Calculated properties

WMo3 [Fm-3m], Fe substituting for Mo (next to 4 Mo and 4 W), 8.33% Fe by DFT (PBEsol) (remark: doubtful: the moment doesn't fit the electron count, so bands are partly filled on this k-mesh) => computed E_LUMO − E_HOMO 0.000 eV